Calculated properties

a mean-field microkinetic model on r2SCAN+rVV10//rev-vdW-DF2 (worse than guessing on published processes) gives thermal ALD of Rh on Rh(111) from Rh(acac)(CO)2, then AlH3(N(CH3)3) (doses: 10 Pa for 2 s then 100 Pa for 10 s, with 5 s purges, acac: acetylacetonate) (remark: this model missed its lab check; the model has no sink for the precursor's carbon, so any that stays limits growth; saturation is unsure, as dense layers rebuild the surface; the slab's lower magnetic state isn't used; no growth of Rh, with solid C favoured; that may be false, as this functional puts deposition too far uphill; not yet steady) a net per-cycle Rh growth at 100 °C of 0.00 atoms/nm².